- Au2BaGeS2Se2 (C2): r2SCAN+rVV10 effective mass of electrons at an angle of 4° to the crystallographic c axis 0.35 m_0, conduction-band effective mass 4° off the bc-plane normal 0.41 m_0, electron effective mass me* along the b direction 0.45 m_0
- ThH2Se (Pmmn): r²SCAN volume per atom 14.9 A^3/atom
- Ag5Ba2Ga4 (Fmmm): r²SCAN real permittivity ε′ at 633 nm -8.3, Im(ε) at 633 nm 16
- K6AuH2F3 (C2/m): r²SCAN electron effective mass mn* (density of states) 0.60 m_0, conduction-band effective DOS at 300 K 1.2e+19 cm⁻³, energy separation between the two lowest conduction bands 0.74 eV, effective hole mass 3.6 m_0, hole density-of-states effective mass 10 m_0, effective density of states at the valence band edge at 300 K 8.1e+20 cm⁻³